compound; system; functional; remark; result
amorphous In-Zn-O with In:Zn = 5:1; "O atom (neighbours In at 2.14 Å (which has 6 O), In at 2.17 Å (5 O), In at 2.20 Å (6 O), In at 2.46 Å (6 O); 3.7 Å from the defect) at an O vacancy holding one H (charge -1; as H on metal; the missing O was bonded to 3 In; nearest metals In at 1.7 Å, In at 2.0 Å, In at 2.3 Å, In at 2.9 Å and Zn at 3.4 Å)"; HSE06 ΔSCF on r2SCAN geometries; "not checked against measurements; a learned potential made the glass; the structure isn't a minimum in HSE06; it may ionize in a larger cell; metals trap two of the electrons, and in HSE06 such forms are almost never as stable as charge +1; without the cell's charged background, about 0.2 eV higher per unit of positive charge"; O 1s chemical shift in binding energy, referenced to the average of all O sites in the defect-free film -0.42 eV
amorphous In-Ga oxide (In:Ga = 3:1); O atom (neighbours Ga at 2.04 Å (which has 5 O), In at 2.15 Å (6 O), In at 2.18 Å (6 O), In at 2.22 Å (6 O)), defect-free, quenched sample 5; LAK ΔSCF on r2SCAN geometries; "not checked against measurements; a learned potential made the glass"; O 1s chemical shift in binding energy, referenced to the average of all O sites in the defect-free film 0.22 eV
amorphous phase of In-Ga-Zn-O with 5:1:6 cation stoichiometry; "O atom (neighbours Ga at 1.94 Å (which has 5 O), In at 2.04 Å (6 O), In at 2.09 Å (5 O); 2.55 Å from the defect) at interstitial H (charge -1; as H on metal; nearest metals In at 1.8 Å, In at 1.9 Å, In at 2.8 Å, Ga at 3.1 Å and In at 3.5 Å)"; r2SCAN ΔSCF; "not checked against measurements; a learned potential made the glass; usually not the lowest form at this charge; includes a lasting rearrangement of the glass; without the cell's charged background, about 0.2 eV higher per unit of positive charge"; O 1s chemical shift in binding energy, referenced to the average of all O sites in the defect-free film -0.77 eV
TiN(111)/o-Hf₀.₅Zr₀.₅O₂/TiN(111) capacitor with 5.6 excess O atoms/nm²; "O atom (bonded to 2 Hf at 2.03 to 2.16 Å and 1 Zr at 2.05 Å; 2.9 Å from the defect's centre; 4.2 Å into the orthorhombic Hf0.5Zr0.5O2 from the electrode's outer plane that the polarization points away from) at Al on Zr's site (3.1 Å into the orthorhombic Hf0.5Zr0.5O2 from the electrode's outer plane that the polarization points away from) in a stack"; LAK ΔSCF on r2SCAN geometries; "atoms' shifts narrowly missed their lab check; one small model of the interface; the oxide has a head-to-head domain wall"; O 1s core-level shift relative to the same atom in the defect-free structure -0.47 eV
bare C54-phase TiSi₂(001); "O atom (in CH3O; bonded to C, and to Ti of the surface) of reacted SiMe3(OMe) (split into C3H9Si (on Si and Ti) and CH3O (on Ti)), surface concentration Γ = 0.64 nm⁻²"; r2SCAN ΔSCF on r2SCAN+rVV10 geometries; "not checked against measurements; the thin slab distorts; the surface is metastable, as it has a lower form; other products may be lower"; "core-level O 1s binding-energy shift (relative to O bonded to C and Si in gaseous SiMe3(OMe), after adding the adsorbate-free surface's work function) -2.75 eV; initial-state part of the O 1s shift (relative to O bonded to C and Si in gaseous SiMe3(OMe), after adding the adsorbate-free surface's work function) 0.54 eV; final-state (screening) part of the O 1s shift (relative to O bonded to C and Si in gaseous SiMe3(OMe), after adding the adsorbate-free surface's work function) -3.29 eV"
amorphous phase of In-Ga-Zn-O with 1:4:1 cation stoichiometry; O atom (neighbours Ga at 1.82 Å (which has 4 O), Ga at 1.85 Å (4 O), Zn at 2.02 Å (5 O)), pristine, quenched model 6; r2SCAN ΔSCF; "not checked against measurements; a learned potential made the glass"; O 1s chemical shift in binding energy, referenced to the average of all O sites in the defect-free film -0.30 eV
amorphous phase of In-Ga-Zn-O with 3:1:2 cation stoichiometry; "O atom (neighbours Ga at 1.92 Å (which has 5 O), Zn at 2.07 Å (4 O), In at 2.12 Å (4 O), Zn at 2.25 Å (5 O); 3.31 Å from the defect) at an O vacancy (charge 0; the missing O was bonded to 3 In; nearest metals In at 1.9 Å, In at 1.9 Å, In at 2.3 Å, Zn at 3.5 Å and Zn at 3.5 Å)"; LAK ΔSCF on r2SCAN geometries; "not checked against measurements; a learned potential made the glass"; O 1s chemical shift in binding energy, referenced to the average of all O sites in the defect-free film 0.40 eV
amorphous Ga-Zn-O with Ga:Zn = 1:5; "O atom (neighbours Zn at 1.98 Å (which has 4 O), Zn at 1.98 Å (4 O), Zn at 2.00 Å (4 O), Zn at 2.04 Å (4 O); 2.73 Å from the defect) at an O vacancy holding one H (charge +1; as H on metal; the missing O was bonded to 5 Zn; nearest metals Zn at 1.9 Å, Zn at 2.3 Å, Zn at 2.3 Å, Zn at 2.4 Å and Zn at 2.7 Å)"; HSE06 ΔSCF on r2SCAN geometries; "not checked against measurements; a learned potential made the glass; without the cell's charged background, about 0.2 eV higher per unit of positive charge"; O 1s chemical shift in binding energy, referenced to the average of all O sites in the defect-free film 0.24 eV
O-enriched TiN(001)/monoclinic ZrO₂(010)/TiN(001) heterostructure (O excess of 5.5 nm⁻²); "O atom (bonded to 3 Zr at 2.09 to 2.11 Å; 2.8 Å from the defect's centre; 4.7 Å into the monoclinic ZrO2(010) from the electrode's outer plane) at interstitial O (4.3 Å into the monoclinic ZrO2(010) from the electrode's outer plane) in a stack"; PBEsol ΔSCF on r2SCAN geometries; "atoms' shifts narrowly missed their lab check; one small model of the interface; includes a wider rearrangement of the stack; the shift's zero is unsure by a few tenths of an eV"; "O 1s binding energy shift referenced to the average in defect-free monoclinic ZrO₂(010) at 3–5.5 Å from the metal -0.26 eV; initial-state O 1s binding-energy shift with respect to the mean peak position 3–5.5 Å from the metal in monoclinic ZrO₂(010) without the defect -0.30 eV; final-state term of ΔEB(O 1s) relative to the mean EB at 3–5.5 Å from the metal in defect-free monoclinic ZrO₂(010) 0.04 eV"
hydroxylated (0001) slab of hexagonal La₂O₃ (OH coverage: 10.0 nm⁻²); "O atom (in C7H12NOZr; bonded to H and Zr; accepting 2 H bonds from O) of the adsorbed product of the step O-Zr(C5H5)(NMe2)2* + H2O → O-Zr(C5H5)(NMe2)(OH)* + HNMe2 (earlier: ZrCp(NMe2)3 binds at O-H and loses NMe2 as HNMe2), surface concentration Γ = 0.83 nm⁻²"; HSE06 ΔSCF on r2SCAN+rVV10 geometries; "its lab check passed, but had no case like this; one of several forms of this termination; the surface is metastable, as it has a lower form; the substrate's O line converged slowly; the product may have lower forms; a little less sure, as it converged slowly"; O 1s chemical shift referenced to the substrate's own O 1s line 2.49 eV
HfSiO₄ film on the Si(001) substrate; "O atom (bonded to 1 Si at 1.62 Å and 1 Hf at 1.94 Å with an angle of 178°; 2.1 Å from the defect's centre; 0.5 Å into the amorphous HfSiO4 from the interface) at an O vacancy (charge 0; 0.4 Å into the amorphous HfSiO4 from the interface) in a stack"; PBEsol ΔSCF on HSE06 geometries; "atoms' shifts narrowly missed their lab check; one small model of the interface"; "O 1s core-level shift with respect to the mean binding energy in the interior of a-HfSiO₄ without the defect -0.58 eV; initial-state term of the O 1s XPS chemical shift, measured from the mean peak position within the amorphous HfSiO₄ layer of the model without the defect 0.12 eV; ΔBE(O 1s), final-state component, w.r.t. avg. BE inside defect-free a-HfSiO₄ -0.70 eV"
amorphous In-Zn-O with In:Zn = 1:2; "O atom (of a hydroxyl; neighbours Zn at 2.04 Å (which has 4 O), In at 2.16 Å (6 O), Zn at 2.20 Å (5 O); H at 0.974 Å; 0.97 Å from the defect) at interstitial H (charge +1; as a hydroxyl; nearest metals Zn at 2.4 Å, Zn at 2.5 Å, Zn at 2.5 Å, In at 2.6 Å and Zn at 2.6 Å)"; HSE06 ΔSCF on r2SCAN geometries; "a learned potential made the glass; without the cell's charged background, about 0.2 eV higher per unit of positive charge"; O 1s chemical shift in binding energy, referenced to the average of all O sites in the defect-free film 2.09 eV
amorphous phase of In-Ga-Zn-O with 1:1:2 cation stoichiometry; "O atom (neighbours Ga at 1.85 Å (which has 4 O), Zn at 1.92 Å (5 O), In at 2.04 Å (5 O); 3.28 Å from the defect) at an O vacancy (charge 0; the missing O was bonded to 1 In, 1 Ga and 2 Zn; nearest metals Ga at 1.6 Å, In at 1.6 Å, Zn at 2.7 Å, Zn at 2.9 Å and Ga at 3.1 Å)"; LAK ΔSCF on r2SCAN geometries; "not checked against measurements; a learned potential made the glass"; O 1s chemical shift in binding energy, referenced to the average of all O sites in the defect-free film -0.10 eV
HfO₂/SiO₂ dielectric stack on the (001) surface of Si₀.₇₅Ge₀.₂₅ constrained in plane to the Si lattice constant; "added O atom (bonded to 1 Si at 1.59 Å and 1 Ge at 1.87 Å with an angle of 123°; 0.3 Å into the Si0.75Ge0.25 from the Si0.75Ge0.25/SiO2 interface at the channel's upper face) at a Si dangling bond (backed by one Ge, one O and one Si) with added O (charge +1; 0.2 Å into the Si0.75Ge0.25 from the Si0.75Ge0.25/SiO2 interface at the channel's upper face) in a stack"; PBEsol ΔSCF on HSE06 geometries; "atoms' shifts narrowly missed their lab check; one small model of the interface; the alloy is an ordered stand-in; the defect has rebonded away from its first site; includes this model's interface dipole"; "O 1s XPS peak shift on the binding-energy scale, measured from the mean position inside the defect-free amorphous SiO₂ covering the top of the channel -1.28 eV; initial-state effect on the O 1s core-level shift relative to the mean O 1s line of pristine amorphous SiO₂ on the channel's upper face 0.09 eV; final-state effect on the O 1s core-level shift relative to the mean O 1s line of pristine amorphous SiO₂ on the channel's upper face -1.37 eV"
Al₂O₃ (amorphous) on In₂O₃(001) (bixbyite); "O atom (bonded to 1 H at 0.98 Å, 1 Fe at 2.18 Å and 2 In at 2.32 to 2.37 Å; bonded to the added H and Fe; 4.5 Å into the bixbyite In2O3 from the interface) at Fe on In's site with added H (charge +1; spin moment 5 μB; 3.8 Å into the bixbyite In2O3 from the interface) in a stack"; HSE06 ΔSCF; "atoms' shifts narrowly missed their lab check; one small model of the interface; the mean of any spin-split line"; core-level O 1s binding-energy shift (relative to the mean line inside the bixbyite In2O3 without the defect) 1.97 eV
bare β-Si3N4(0001); "O atom (in OH; bonded to H, and to Si of the surface; donating an H bond to N; one of 2 alike) of reacted H2O2 (split into 2 × OH (on Si)), coverage 0.67 per nm²"; HSE06 ΔSCF on r2SCAN+rVV10 geometries; "not checked against measurements; the surface is metastable, as it has a lower form; other products may be lower"; ΔBE(O 1s) vs. O bonded to H and O in H₂O₂(g) -4.06 eV
amorphous phase of In-Ga-Zn-O with 3:1:1 cation stoichiometry; "O atom (of a hydroxyl; neighbours Ga at 1.93 Å (which has 3 O), In at 2.27 Å (6 O), Zn at 2.28 Å (5 O); H at 1.004 Å; 1.0 Å from the defect) at interstitial H (charge -1; as a hydroxyl; nearest metals Zn at 2.5 Å, In at 2.6 Å, In at 2.6 Å, Ga at 2.6 Å and In at 2.9 Å)"; LAK ΔSCF on r2SCAN geometries; "a learned potential made the glass; metals trap two of the electrons, and in HSE06 such forms are almost never as stable as charge +1; includes a lasting rearrangement of the glass; without the cell's charged background, about 0.2 eV higher per unit of positive charge"; O 1s chemical shift in binding energy, referenced to the average of all O sites in the defect-free film 0.91 eV
a-HfO₂/a-InGaZn₄O₇ stack; "O atom (bonded to 2 Zn at 1.92 to 2.12 Å and 1 In at 2.12 Å; 5.1 Å from the defect's centre; 2.5 Å into the amorphous InGaZn4O7 from the interface) at N on O's site with added H (charge 0; 6.8 Å into the amorphous InGaZn4O7 from the interface) in a stack"; HSE06 ΔSCF; "atoms' shifts narrowly missed their lab check; one small model of the interface"; O 1s core-level shift relative to the same atom in the defect-free structure -0.01 eV
clean Mo(110); "O atom (bonded to C, and to 2 Mo of the surface; one of 2 alike) of intact adsorbed Co(CO)3(NO), surface concentration Γ = 0.89 nm⁻²"; r2SCAN ΔSCF on r2SCAN+rVV10 geometries; not checked against measurements; "O 1s binding energy shift relative to O bonded to C in gas-phase Co(CO)₃(NO) (work function of the adsorbate-free surface added) -4.14 eV; O 1s BE shift, initial-state part (adsorbate-free surface WF added, reference: O bonded to C in gas-phase Co(CO)₃(NO)) -0.74 eV; O 1s BE shift due to final-state effects, referenced to O bound to C in Co(CO)₃(NO) vapor (WF of the adsorbate-free surface added to the BE) -3.40 eV"
aminated monoclinic HfO2(001), with 3.8 bridging NH2 and 3.8 bridging OH per nm²; "O atom (in CO2; bonded to C, and to 2 Hf of the surface) of reacted CO2 (turned into CH2NO2 (with NH2 from the slab, on Hf)), coverage 0.95 per nm²"; PBEsol ΔSCF on r2SCAN+rVV10 geometries; "not checked against measurements; the surface is metastable, as it has a lower form; other products may be lower"; O 1s binding energy shift relative to O bonded to C in gas-phase CO₂ -4.56 eV
am-Ga₂O₃; "O atom (neighbours Ga at 1.85 Å (which has 4 O), Ga at 1.91 Å (5 O), Ga at 1.96 Å (5 O); 2.31 Å from the defect) at an O vacancy (charge +2; the missing O was bonded to 4 Ga; nearest metals Ga at 2.1 Å, Ga at 2.2 Å, Ga at 2.3 Å, Ga at 2.5 Å and Ga at 3.4 Å)"; r2SCAN ΔSCF; "not checked against measurements; a learned potential made the glass; without the cell's charged background, about 0.2 eV higher per unit of positive charge"; O 1s chemical shift in binding energy, referenced to the average of all O sites in the defect-free film 0.66 eV
amorphous HfO2 on amorphous In3GaZn2O8; "O atom (bonded to 2 Hf at 1.97 to 2.04 Å and 1 Zn at 2.08 Å; 2.5 Å from the defect's centre; 1.6 Å into the amorphous HfO2 from the interface) at interstitial O (charge -2; 0.7 Å into the amorphous HfO2 from the interface) in a stack"; PBEsol ΔSCF on HSE06 geometries; "atoms' shifts narrowly missed their lab check; one small model of the interface; includes a wider rearrangement of the stack"; "O 1s core-level shift with respect to the mean binding energy in the interior of a-HfO₂ without the defect -0.90 eV; initial-state term of the O 1s XPS chemical shift, measured from the mean peak position within the amorphous HfO₂ layer of the model without the defect -0.81 eV; ΔBE(O 1s), final-state component, w.r.t. avg. BE inside defect-free a-HfO₂ -0.09 eV"
a-HfO₂/a-Al₂O₃ stack; "O atom (bonded to 3 Al at 1.77 to 1.81 Å; 2.0 Å from the defect's centre; 3.0 Å into the amorphous Al2O3 from the interface) at an O vacancy (charge +2; 4.2 Å into the amorphous Al2O3 from the interface) in a stack"; HSE06 ΔSCF; "atoms' shifts narrowly missed their lab check; one small model of the interface; includes a wider rearrangement of the stack"; O 1s core-level shift with respect to the mean binding energy in the interior of a-Al₂O₃ without the defect 1.60 eV
amorphous phase of In-Ga-Zn-O with 2:1:2 cation stoichiometry; O atom (neighbours Ga at 1.84 Å (which has 4 O), Ga at 1.85 Å (4 O), Zn at 1.98 Å (4 O)), pristine, quenched model 7; HSE06 ΔSCF on r2SCAN geometries; "not checked against measurements; a learned potential made the glass"; O 1s chemical shift in binding energy, referenced to the average of all O sites in the defect-free film 0.72 eV